DFT results

AlN$_{2}$Ti (I4$_{1}$/amd, no. 141), argon interstitial migration, at rest Ar takes a site of N and pushes that atom out, at the highest saddle for diffusion within the (001) plane, Ar next to 2 Al and 4 N and 2 Ti, host Al/N displaced off the lattice sites; r2SCAN (remark: rough, from a coarse k-mesh); relaxation volume: 29.4 Å³
α-quartz silica, (S$_\text{O}$–Na$_\text{i}$) defect complex, charge 0, spin 1/2, about C1 symmetry, nucleus: Si with 4 O at 1.59 to 1.62 Å, 3.14 Å from the atom with the most spin; r2SCAN on HSE06 geometries (remark: the isotropic part lacks core polarization); Si-29 contact hyperfine constant: -46.9 MHz; axial component b of the ²⁹Si hyperfine tensor (A∥ = a + 2b): -2.78 MHz
zinc-blende gallium arsenide, Ir$_\text{i}$, charge -1, atom: As with 3 Ga at 2.43 Å, 2.2 Å from the defect; r2SCAN ΔSCF (remark: such values missed their lab check; one k-point can split like atoms by about 0.3 eV); As 3d core-level shift relative to the perfect crystal: -0.77 eV; As 3d BE shift due to initial-state effects, relative to the perfect lattice: -0.76 eV; core-hole screening component of the arsenic 3d XPS chemical shift vs. the defect-free crystal: -0.01 eV
amorphous In-Ga-Zn-O (In:Ga:Zn = 10:1:1), O atom (bonded to 4 In at 2.11 to 2.46 Å), pristine, quenched model 7; r2SCAN with semicore states (remark: such values missed their lab check; a learned potential made the glass); C_Q(¹⁷O): 1.73 MHz
rutile TiO2 (P42/mnm), Mo on Ti's site, charge 0, spin 1, about C2h symmetry, nucleus: Ti with 6 O at 1.93 to 1.98 Å, 3.58 Å from the atom with the most spin, mean of 2 alike; r2SCAN on HSE06 geometries (remark: hardly checked against measurements for such a metal; in a test radical the isotropic part was over 25% off the all-electron value); ⁴⁷Ti Fermi contact term a$_{iso}$: -1.56 MHz; axial component of the ⁴⁷Ti hyperfine tensor, (A∥ − a$_{iso}$)/2: -0.34 MHz
subsurface F_i at the Si/Ti-terminated C54-TiSi$_{2}$(131) surface, axes a < b < c, the most weakly bound atom of an adsorbed layer of 5.4 F atoms/nm² (4 per cell), with the others left on the surface, most stable site up to 2.15 Å deep; RPBE on rescaled rev-vdW-DF2 geometries (remark: the same calculation in rev-vdW-DF2 missed its lab check on pure metals); energy referenced to fluorine adsorbed on the surface: 2.59 eV
pristine monoclinic ZrO$_{2}$($\bar{1}$11), surface Zr atom (bonded to 6 O, and to C of the adsorbate; 0.9 Å below the adsorbate-free surface's top heavy atom) beside intact adsorbed AlMe2Cl, adsorbed at an areal density of 0.75/nm²; r2SCAN on r2SCAN+rVV10 geometries; ground-state Bader charge of Zr: 2.65 e; q$_{Bader}$(Zr) with the core hole (hole charge included): 2.67 e
amorphous In-Ga oxide (In:Ga = 3:1), Ga atom (bonded to 6 O at 1.92 to 2.05 Å), defect-free, quenched sample 6; r2SCAN with semicore states (remark: such values missed their lab check; a learned potential made the glass); gallium-71 quadrupolar coupling C_Q: 12.8 MHz
amorphous In-Ga-Zn-O (In:Ga:Zn = 4:2:3), O atom (neighbours Ga at 1.90 Å (which has 4 O), Zn at 2.06 Å (4 O), In at 2.10 Å (4 O), In at 2.29 Å (5 O); 2.2 Å from the defect) at an O vacancy (charge +2; the missing O was bonded to 2 In, 1 Ga and 1 Zn; nearest metals In at 2.1 Å, Zn at 2.3 Å, Ga at 2.5 Å, In at 2.7 Å and In at 3.4 Å); r2SCAN ΔSCF (remark: not checked against measurements; a learned potential made the glass; without the cell's charged background, about 0.2 eV higher per unit of positive charge); oxygen 1s core-level binding energy minus its mean value in the film without defects: 0.83 eV
cubic zinc-blende Zn$_{0.67}$Mg$_{0.33}$O with Y substituted on 12.5% of the cation sites and 6.25% of the cation sites left vacant for charge compensation, zero pressure, one Zn$_{23}$Mg$_{16}$Y$_{6}$O$_{48}$ SQS; r2SCAN+rVV10; effective coordination number of O: 3.6; average bond length l$_{av}$ of O: 1.985 Å
single Ge atom adsorbed on monolayer 1T-SnS$_{2}$; r2SCAN+rVV10 (remark: not checked against measurements; may depend on the cell and k-mesh); ΔE$_{ads}$ from the free atom (negative = exothermic): -2.400 eV
the sublimation 1/2 Ca2(C9H21N2O)2(hmds)2(s) → CaC15H39N3OSi2(g) (C9H21N2O has SMILES CCC([O-])(CN(C)C)CN(C)C), molecular crystal, space group Pbca, 4 formula units per primitive cell, hypothetical packing copied from the Sr analogue; PBE0-D4//rev-vdW-DF2 (remark: the same calculation in rev-vdW-DF2 missed its lab check on differences between like compounds); electronic sublimation energy (no vibrational corrections): 200.1 kJ/mol; approximate solid-to-gas enthalpy change at 298 K (static energy change − 2RT): 195.2 kJ/mol
Ge(100)-p(2×2) (clean, buckled dimers), Cl atom (in Cl5Si2; bonded to Si; Cl-Si 2.08 Å) of reacted Si2Cl6 (split into Cl5Si2 (on Ge) and Cl (on Ge)), adsorbed at an areal density of 0.78/nm²; HSE06 ΔSCF on r2SCAN+rVV10 geometries (remark: its lab check passed, but had no case like this; other products may be lower); binding energy E$_{b}$ of the chlorine 2p3/2 level with respect to the vacuum level of the surface without adsorbates (calibrated to one measured line): 204.90 eV
an N vacancy near the interface of pseudomorphic Al0.5Ga0.5N on GaN(0001), 3.6 Å into the GaN from interface 2, the N face, (000-1), of GaN against Al0.5Ga0.5N, at a site bonded to 4 Ga; HSE06 (remark: one site in one model); net magnetic moment (spin only) in charge state -1: 0.00 μB; d(Ga–Ga), shortest across the vacancy in the -1 charge state: 2.66 Å
diamond cubic silicon, Co$_\text{i}$, charge 0, spin 1/2, about D3d symmetry, nucleus: Si with 4 Si at 2.35 to 2.36 Å, 7.05 Å from the atom with the most spin, mean of 12 alike; DD-PBE0 on HSE06 geometries (remark: not HSE06's ground state); N↑ − N↓ in the atom's Voronoi cell: 0.001 electrons
the aqueous cleavage of the Si-O bond of Si(OSiH3)3-OH (a cluster model of SiO2) by HO2⁻ (keeping its O-O bond), 3 further explicit waters, etchant at 1 mol/L, associative path; ωB97M-V/C-PCM//B3LYP-D4 (remark: this method missed its lab check; the change with temperature is unreliable); base-10 logarithm of the per-bond Eyring rate in s⁻¹ at 80 °C and an etchant concentration of 1 mol L⁻¹: 2.4